Calculated properties

r2SCAN+rVV10 gives a top Li atom (originally bonded to 5 F) carrying 1 SCH3 (the surface has 1 F fewer) on (100)-oriented LiF surface (1.18 nm² cell) a Li Bader charge of 0.91 e, an overall QTAIM (Bader) charge of the ligands of -0.86 e, a distance the Li atom is displaced outwards of 0.12 Å, a shortest surface bond of the Li atom of 1.88 Å and a number of bonds still linking the Li atom to the surface of 4.